First-principles data

YScSi₂O₇ in C2, (001) plane strained biaxially by +3.6%, remaining dimensions unchanged / r2SCAN / lowest optical phonon at the zone centre (negative if imaginary): 112.2 cm⁻¹ / mean electronic relative permittivity: 3.218 / long-wavelength refractive index (mean over directions): 1.794
InGa₂Sb₃ in Imm2 / PET-OMAD-S (machine-learned potential) / lowest optical phonon at the zone centre (negative if imaginary): 40.83 cm⁻¹
hexagonal-diamond Ge in P6₃/mmc, [11-20] axis strained uniaxially by -1% / Tersoff (force field) / lowest optical phonon at the zone centre (negative if imaginary): 111.3 cm⁻¹
HfSnTe4 in Imma / r2SCAN / lowest optical phonon at the zone centre (negative if imaginary): 19.13 cm⁻¹
Hf₃Sn in Fm-3m / PW91 / lowest optical phonon at the zone centre (negative if imaginary): 81.66 cm⁻¹
InScAl₂O₆ in P2₁/c, (001) plane strained biaxially by +1%, remaining dimensions unchanged / PET-MAD-S 1.6 (machine-learned potential) / lowest optical phonon at the zone centre (negative if imaginary): -74.90 cm⁻¹
Li₂HgSn in F-43m / PET-MAD-S 1.6 (machine-learned potential) / lowest optical phonon at the zone centre (negative if imaginary): 100.8 cm⁻¹
RhCu₂Al₃ in Fmm2 / MACE-MPA-0 (machine-learned potential) / lowest optical phonon at the zone centre (negative if imaginary): -35.89 cm⁻¹
orthorhombic Ca₂Si, [010] axis strained uniaxially by -1% / SevenNet-0+D3(BJ) (machine-learned potential) / lowest optical phonon at the zone centre (negative if imaginary): 79.86 cm⁻¹
wurtzite AlAs in P6₃mc / r2SCAN+rVV10 / lowest optical phonon at the zone centre (negative if imaginary): 75.34 cm⁻¹
NbTa in P4/mmm / PBEsol / lowest optical phonon at the zone centre (negative if imaginary): 118.0 cm⁻¹
In2GaAs3 in Imm2, +2% biaxial strain in the (001) plane / PBE / lowest optical phonon at the zone centre (negative if imaginary): 54.10 cm⁻¹
Ge₃Si in R3m / PBEsol / lowest optical phonon at the zone centre (negative if imaginary): 64.99 cm⁻¹
γ-AgI, +3% equibiaxial strain in (001) / PBE / lowest optical phonon at the zone centre (negative if imaginary): 81.56 cm⁻¹
In₃GaP₂As₂ in Pmm2 / PET-OMAD-S (machine-learned potential) / lowest optical phonon at the zone centre (negative if imaginary): 51.38 cm⁻¹
alpha-Li₃N, -1.5% equibiaxial strain in (10-10) / PBEsol / lowest optical phonon at the zone centre (negative if imaginary): -100.8 cm⁻¹ / mean electronic relative permittivity: 5.968
AlNbO₄ in P-4m2 / PBE / lowest optical phonon at the zone centre (negative if imaginary): 49.92 cm⁻¹
MnNiAg₂ in P4/mmm / PBE / lowest optical phonon at the zone centre (negative if imaginary): 109.9 cm⁻¹
PdTe₂ in Pa-3, at 3 gigapascals / MACE-MPA-0 (machine-learned potential) / lowest optical phonon at the zone centre (negative if imaginary): 41.61 cm⁻¹
hexagonal close-packed Pd / CHGNet 0.3.0 (machine-learned potential) / lowest optical phonon at the zone centre (negative if imaginary): 69.40 cm⁻¹
CdCl2-type MgCl₂, -1.2% equibiaxial strain in (0001) / PBE+D3(BJ) / lowest optical phonon at the zone centre (negative if imaginary): 158.3 cm⁻¹
CdZnTe₂ in P-4m2, -3% equibiaxial strain in (001) / PBE / lowest optical phonon at the zone centre (negative if imaginary): 40.17 cm⁻¹
Mg7SSe6 in Imm2 / MACE-MPA-0 (machine-learned potential) / lowest optical phonon at the zone centre (negative if imaginary): 40.09 cm⁻¹
MgHgCd₃S₅ in R3m / PET-OMat-S (machine-learned potential) / lowest optical phonon at the zone centre (negative if imaginary): 24.88 cm⁻¹